{"formula": "monoclinic hafnium(IV) oxide", "case": "complex of an O monovacancy and N on the O site, charge -1, on the O site with 4 Hf at 2.14 to 2.25 Å, atom: O with 3 Hf at 2.02 to 2.15 Å and 1 N at 2.56 Å, 2.6 Å from the defect", "xc": "HSE06 ΔSCF on r2SCAN geometries", "remark": "such values missed their lab check", "O 1s core-level shift relative to the same site in the perfect crystal [eV]": -0.47, "O 1s XPS chemical shift vs. the mean of all oxygen sites in the defect-free crystal [eV]": -0.73}
{"formula": "SiO2 on Si(001) (model 2)", "case": "O atom (bonded to 2 Si at 1.59 to 1.84 Å with an angle of 90°; 0.0 Å from the defect's centre; 2.6 Å into the amorphous SiO2 from the interface) at an O dangling bond (backed by one Si) (charge -1; 2.6 Å into the amorphous SiO2 from the interface) in a stack", "xc": "r2SCAN ΔSCF on HSE06 geometries", "remark": "atoms' shifts narrowly missed their lab check; one small model of the interface", "change in the same atom's O 1s binding energy on introducing the defect [eV]": -3.08}
{"formula": "InGaZnO4 (amorphous, low density, 5.53 g/cm³)", "case": "O atom (of a hydroxyl; neighbours Ga at 1.98 Å (which has 5 O), Zn at 2.04 Å (5 O), Ga at 2.26 Å (5 O); H at 0.967 Å; 0.97 Å from the defect) at interstitial H (charge +1; as a hydroxyl; nearest metals Zn at 2.4 Å, Ga at 2.6 Å, Ga at 2.6 Å, In at 3.1 Å and Zn at 3.2 Å)", "xc": "LAK ΔSCF on r2SCAN geometries", "remark": "a learned potential made the glass; without the cell's charged background, about 0.2 eV higher per unit of positive charge", "O 1s core-level binding energy shift relative to the O average in the defect-free film [eV]": 1.90}
{"formula": "α-cristobalite SiO2(101) with 4.9 single silanols per nm²", "case": "O atom (in C4H12NO3Si; bonded to C and O) of the adsorbed product of the step O-SiMe2(NMe2)* + O3 → O-SiMe2(NMeCH2-OOOH)* (earlier: SiMe2(NMe2)2 binds at O-H and loses NMe2 as HNMe2), coverage 0.61 per nm²", "xc": "r2SCAN ΔSCF on r2SCAN+rVV10 geometries", "remark": "not checked against measurements; the product may have lower forms; less sure, as electrons probably drifted into a level that the hole pulls down", "O 1s binding energy shift relative to O bonded to O in gas-phase O3 [eV]": -2.33, "O 1s binding-energy shift due to final-state effects (relative to O bonded to O in O3 gas) [eV]": -1.73}
{"formula": "indium zinc oxide (amorphous, 1 In per 5 Zn)", "case": "random atom, defect-free", "xc": "r2SCAN ΔSCF", "remark": "not checked against measurements; a learned potential made the glass", "highest O 1s core-level shift among 16 sites, relative to the mean O 1s binding energy of the defect-free film [eV]": 0.65, "1-standard-deviation spread of the O 1s XPS chemical shift over 16 sites [eV]": 0.33, "O 1s core-level binding energy shift relative to the O average in the defect-free film, averaged over the 3 sites bonded to 2 In and 2 Zn [eV]": -0.25, "O 1s core-level binding energy shift relative to the O average in the defect-free film, averaged over the 7 sites bonded to 1 In and 3 Zn [eV]": 0.20, "mean O 1s core-level binding-energy shift over the 5 sites bonded to 4 Zn (relative to the O mean in the defect-free film) [eV]": 0.01, "mean shift in Zn 2p core-electron binding energy (ΔCEBE) across 4 sites, measured from the zinc average in the defect-free film [eV]": 0.06}
{"formula": "amorphous Ga2O3", "case": "O atom (neighbours Ga at 1.86 Å (which has 5 O), Ga at 1.89 Å (4 O), Ga at 1.89 Å (4 O)), defect-free, quenched sample 3", "xc": "r2SCAN ΔSCF", "remark": "not checked against measurements; a learned potential made the glass", "O 1s core-level binding energy shift relative to the O average in the defect-free film [eV]": 0.43}
{"formula": "amorphous Al2O3 on amorphous InGaZn4O7", "case": "O atom (bonded to 2 Al at 1.83 to 2.03 Å and 2 Zn at 1.96 to 2.00 Å; bonded to the added Al; 0.6 Å into the amorphous InGaZn4O7 from the interface) at Al on Zn's site with added H (charge +2; 2.2 Å into the amorphous InGaZn4O7 from the interface) in a stack", "xc": "PBEsol ΔSCF on HSE06 geometries", "remark": "atoms' shifts narrowly missed their lab check; one small model of the interface; includes a wider rearrangement of the stack", "change in the same atom's O 1s binding energy on introducing the defect [eV]": 0.92, "initial-state contribution to the O 1s core-level shift relative to the same atom without the defect [eV]": 0.83, "final-state term of ΔE_B(O 1s) relative to the same atom in the defect-free model [eV]": 0.09}
{"formula": "indium zinc oxide (amorphous, 1 In per 1 Zn)", "case": "O atom (neighbours Zn at 2.01 Å (which has 4 O), In at 2.07 Å (4 O), In at 2.20 Å (6 O); 2.69 Å from the defect) at an O vacancy (charge +2; the missing O was bonded to 2 In and 2 Zn; nearest metals Zn at 2.1 Å, In at 2.3 Å, In at 2.5 Å, Zn at 3.0 Å and Zn at 3.1 Å)", "xc": "LAK ΔSCF on r2SCAN geometries", "remark": "not checked against measurements; a learned potential made the glass; without the cell's charged background, about 0.2 eV higher per unit of positive charge", "O 1s core-level binding energy shift relative to the O average in the defect-free film [eV]": 0.27}